{"formula": "Ag3Sc2InSe6", "sg": "C2/m", "xc": "r²SCAN", "m_e* [m_0]": 0.62}
{"formula": "Li3H2F", "sg": "Immm", "xc": "HSE06", "m_e* [m_0]": 0.67}
{"formula": "LiBiSSe", "sg": "R3m, rhombohedral", "xc": "PBEsol", "m_e* [m_0]": 0.21}
{"formula": "InAl3As4", "sg": "Pm", "xc": "PBEsol", "remark": "doubtful", "m_e* [m_0]": 0.09}
{"formula": "Mg2Zn4S5Se", "sg": "P3m1, trigonal", "xc": "PBEsol", "m_e* [m_0]": 0.17}
{"formula": "GaVO4", "sg": "I-4", "xc": "BLYP", "m_e* [m_0]": 1.44}
{"formula": "CaLu2O4", "sg": "Cmcm, orthorhombic", "xc": "r²SCAN", "m_e* [m_0]": 0.71}
{"formula": "Na3TeO3F3", "sg": "R3, rhombohedral", "xc": "r2SCAN+D4", "m_e* [m_0]": 0.69}
{"formula": "MgGeO3 (magnesium metagermanate)", "sg": "P21/m, monoclinic", "xc": "r2SCAN+D3(BJ)", "m_e* [m_0]": 0.39}
{"formula": "CdSiBr6", "sg": "R-3, rhombohedral", "xc": "LDA", "m_e* [m_0]": 0.28}
{"formula": "Sc2O2S (scandium oxysulfide)", "sg": "P-3m1, trigonal", "xc": "PBEsol", "m_e* [m_0]": 0.78}
{"formula": "Mg3Zn4O7", "sg": "R3m, rhombohedral", "xc": "r²SCAN", "m_e* [m_0]": 0.29}